Computed values

Ta2Hf3 (No. 156) by PBE → near-Fermi-level density of states (DOS, window half-width ≈ 0.2 eV) 1.339 states/eV per atom
Ge2Ti2Te5 (No. 164), +2% uniaxial strain along [11-20] by rev-vdW-DF2 → near-Fermi-level density of states (DOS, window half-width ≈ 0.2 eV) 0.786 states/eV per atom, E(ε) − E(0) 1.777 meV/atom, tension-positive uniaxial stress 1.098 GPa
ZnAgBe4 (No. 216) by PBE → near-Fermi-level density of states (DOS, window half-width ≈ 0.2 eV) 0.150 states/eV per atom
Ni6BSi2 (No. 189) by r²SCAN → near-Fermi-level density of states (DOS, window half-width ≈ 0.2 eV) 0.408 states/eV per atom
ZrNbN2 (No. 123), on the lattice of HfZrN2 by r²SCAN (remark: doubtful: the k-mesh, or the interpolation on it, may be too coarse) → near-Fermi-level density of states (DOS, window half-width ≈ 0.2 eV) 0.472 states/eV per atom, mean Fermi velocity ⟨vF⟩ 7.812 10⁵ m/s
MoTaTe4, free-standing 2D crystal by PBEsol → near-Fermi-level density of states (DOS, window half-width ≈ 0.2 eV) 0.728 states/eV per atom
Nb2CN (No. 166), +2% biaxial strain in the (10-10) plane by r2SCAN+rVV10 → near-Fermi-level density of states (DOS, window half-width ≈ 0.2 eV) 0.294 states/eV per atom, mean Fermi velocity ⟨vF⟩ 7.436 10⁵ m/s
Ta2VC3 (P-3m1) by PBEsol → near-Fermi-level density of states (DOS, window half-width ≈ 0.2 eV) 0.405 states/eV per atom
FeCo2Ni4Ag (Pmm2) by vdW-DF2 → near-Fermi-level density of states (DOS, window half-width ≈ 0.2 eV) 0.881 states/eV per atom, spin polarization P close to the Fermi level -67.42 %, largest atomic spin magnetic moment 2.626 μB
Sn2Ni2La (No. 139) by RPBE → near-Fermi-level density of states (DOS, window half-width ≈ 0.2 eV) 0.809 states/eV per atom
C15 NbCo2 (Fd-3m), +2% biaxial strain in the (001) plane, other dimensions held by PBEsol → near-Fermi-level density of states (DOS, window half-width ≈ 0.2 eV) 1.749 states/eV per atom
NiPdSi2 (No. 31), +1% biaxial strain in the (100) plane by SCAN → near-Fermi-level density of states (DOS, window half-width ≈ 0.2 eV) 0.267 states/eV per atom
BAs (P63/mmc) by revPBE → near-Fermi-level density of states (DOS, window half-width ≈ 0.2 eV) 0.304 states/eV per atom, mean Fermi velocity ⟨vF⟩ 11.57 10⁵ m/s
Li2CuAs (Fm-3m) by WC → near-Fermi-level density of states (DOS, window half-width ≈ 0.2 eV) 0.304 states/eV per atom, mean Fermi velocity ⟨vF⟩ 5.846 10⁵ m/s
ZnCu (No. 221), on the lattice of AuZn by vdW-DF → near-Fermi-level density of states (DOS, window half-width ≈ 0.2 eV) 0.292 states/eV per atom, mean Fermi velocity ⟨vF⟩ 12.72 10⁵ m/s
Fe2SSe (No. 11), -3% uniaxial strain along [100], other dimensions held by PBE (remark: doubtful) → near-Fermi-level density of states (DOS, window half-width ≈ 0.2 eV) 0.417 states/eV per atom, spin polarization P close to the Fermi level 28.43 %